Computed values

* HCHO* → CH2* + O* on Ir(111) with 1.9 hfac ligands per nm² preadsorbed, 1.61 nm² cell, hfac: hexafluoroacetylacetonate: optB88-vdW//rev-vdW-DF2 (remark: the same calculation in rev-vdW-DF2 missed its lab check on clean surfaces' barriers; the clean surface's cell may differ in width) energy of the transition state less that on the clean surface, both relative to the gas 0.24 eV
* the reaction Ru(hfac)2(CO)2* + O* → Ru(hfac)2(CO)* + CO2* on Ru(0001) precovered with 5.0 O per nm², 1.59 nm² cell, hfac: hexafluoroacetylacetonate: r2SCAN+rVV10//rev-vdW-DF2 (remark: the same calculation in rev-vdW-DF2 missed its lab check on clean surfaces' barriers; the barrier may be too high, as the path starts above the reactants' lowest state; a lower path, on which other bonds change too, may exist; the clean surface's cell may differ in width) energy of the transition state less that on the clean surface, both relative to the gas 1.75 eV
* the reaction Rh(CH2CHCHCH2)(Cp)* → Rh(Cp)* + CH2CHCHCH2* on Rh(211) precovered with 7.9 O per nm², 1.78 nm² cell: optB88-vdW//rev-vdW-DF2 (remark: the same calculation in rev-vdW-DF2 missed its lab check on clean surfaces' barriers; the surface itself rearranges; the layer rearranges into a higher form than its reference, and a lower one may exist; only an estimate, as no saddle converged; it binds differently on the clean surface) energy of the transition state less that on the clean surface, both relative to the gas 2.06 eV
* the reaction MoCl4* + H* → MoCl3* + HCl* on Mo(321) precovered with 10.8 H per nm², 1.11 nm² cell: optB88-vdW//rev-vdW-DF2 (remark: the same calculation in rev-vdW-DF2 missed its lab check on clean surfaces' barriers; the layer rearranges into a higher form than its reference, and a lower one may exist; only an estimate, as no saddle converged; the clean surface's value is doubtful) energy of the transition state less that on the clean surface, both relative to the gas 0.84 eV